DFT results

Within PBEsol ΔSCF on r2SCAN+rVV10 geometries, a C atom (in C6H17N2OZr; bonded to 3 H and C; one of 2 alike) of the adsorbed product of the step O-Zr(NEtMe)3* + H2O → O-Zr(NEtMe)2(OH)* + HNEtMe (earlier: Zr(NEtMe)4 binds at O-H and loses NEtMe as HNEtMe) on (101) face of alpha-cristobalite SiO2 carrying 4.9 hydroxyls per square nanometre as single silanols (coverage 0.61 per nm²) (remark: not checked against measurements; the product may have lower forms) is found to have a core-level C 1s binding-energy shift (relative to C bonded to 3 H and C in gaseous Zr(NEtMe)4) of -0.38 eV. A C atom (in C2H6Al; bonded to 3 H and Al, and to Ru of the surface) of reacted AlMe3 (split into C2H6Al (on O and Ru) and CH3 (on Ru)) on Ru(0001) surface with a 1/4 ML p(2×2) oxygen adlayer in hcp hollow sites (coverage 0.99 per nm²) was studied in RPBE ΔSCF on r2SCAN+rVV10 geometries (remark: not checked against measurements; other products may be lower), where its shift in C 1s binding energy from that of C bonded to 3 H and Al in gaseous trimethylaluminum (TMA), after adding the surface's pre-adsorption work function equals -1.02 eV. A C atom (in C2H5S; bonded to 2 H, C and S) of the adsorbed product of the step OH* + EtSH → SEt* + H2O on OH-terminated m-HfO2(-111) (terminal OH: 2.3 nm⁻², bridging OH: 2.3 nm⁻²) (coverage 0.76 per nm²) was studied in PBEsol ΔSCF on r2SCAN+rVV10 geometries (remark: not checked against measurements; the product may have lower forms), where its core-level C 1s binding-energy shift (relative to C bonded to 2 H, C and S in gaseous EtSH) equals -1.88 eV. A C atom (bonded to 3 H and Al) of intact adsorbed AlMeCl2 on clean RuAl(110) surface (coverage 1.00 per nm²) was studied in PBEsol ΔSCF on r2SCAN+rVV10 geometries (remark: not checked against measurements; at best metastable, as a reacted form is lower), where its core-level C 1s binding-energy shift (relative to C bonded to 3 H and Al in gaseous AlMeCl2, after adding the adsorbate-free surface's work function) equals -2.61 eV. Within PBEsol ΔSCF on r2SCAN+rVV10 geometries, a C atom (in C2H5S; bonded to 3 H and C) of the adsorbed product of the step EtSH → SEt* + H* (EtSH dissociates at a bond to H) on bare Mo(110) (coverage 0.89 per nm²) (remark: not checked against measurements; the product may have lower forms) is found to have a core-level C 1s binding-energy shift (relative to C bonded to 3 H and C in gaseous EtSH, after adding the adsorbate-free surface's work function) of -1.08 eV. Within PBEsol ΔSCF on r2SCAN+rVV10 geometries, a C atom (bonded to 3 H and Si; one of 3 alike) of intact adsorbed SiMe3Cl on bare amorphous InGaZnO4 (coverage 0.86 per nm²) (remark: not checked against measurements; one small patch, and a learned potential made the glass; at best metastable, as a reacted form is lower) is found to have a C 1s photoelectron line shift in binding energy, with C coordinated to 3 H and one Si in TMCS vapor set to zero of -0.04 eV. Within PBEsol ΔSCF on r2SCAN+rVV10 geometries, a C atom (bonded to 3 H and Ga) of intact adsorbed GaMe on hydroxyl-terminated α-Al2O3(0001) at a bridging OH coverage of 15.3 nm⁻² (coverage 0.73 per nm²) (remark: not checked against measurements) is found to have a core-level C 1s binding-energy shift (relative to C bonded to 3 H and Ga in gaseous GaMe) of -1.55 eV. Within PBEsol ΔSCF on r2SCAN+rVV10 geometries, a C atom (in C3H9Si; bonded to 3 H and Si; one of 3 alike) of the adsorbed product of the step O-H* + SiMe3(NMe2) → O-SiMe3* + HNMe2 on GaN(0001), with OH on three in four of the top Ga atoms and H2O on the rest (coverage 0.95 per nm²) (remark: not checked against measurements; the slab has an unscreened polarization field; the surface is metastable, as it has a lower form; the product may have lower forms) is found to have a ΔBE(C 1s) vs. C bonded to 3 H and 1 Si in Me3SiNMe2(g) of -0.97 eV. A C atom (bonded to H and 2 C; one of 2 alike) of intact adsorbed benzene on Si(100)-p(2×2) (clean, buckled dimers) (coverage 0.85 per nm²) was studied in PBEsol ΔSCF on r2SCAN+rVV10 geometries (remark: not checked against measurements), where its core-level C 1s binding-energy shift (relative to C bonded to H and 2 C in gaseous C6H6) equals -1.29 eV. A C atom (bonded to 3 Si at 1.79 to 1.81 Å; 0.0 Å from the defect's centre; 0.8 Å into the 4H-SiC from the interface) at a C dangling bond (backed by three Si) (charge -1; 0.8 Å into the 4H-SiC from the interface) in a stack of SiO2-covered 4H-SiC(11-20) was studied in HSE06 ΔSCF (remark: atoms' shifts narrowly missed their lab check; one small model of the interface), where its C 1s core-level shift (CLS) referenced to the average binding energy inside the 4H-SiC with the defect absent equals -2.05 eV. A C atom (bonded to 3 H and Al; one of 3 alike) of intact adsorbed AlMe3 on TiN(111), with a full layer of O in the places of the next N, and H on one O in three (coverage 1.08 per nm²) was studied in RPBE ΔSCF on r2SCAN+rVV10 geometries (remark: not checked against measurements; an idealized termination; the hole is probably overscreened in this small cell), where its shift in C 1s binding energy from that of C bonded to 3 H and Al in gaseous trimethylaluminum (TMA), after adding the surface's pre-adsorption work function equals -2.42 eV.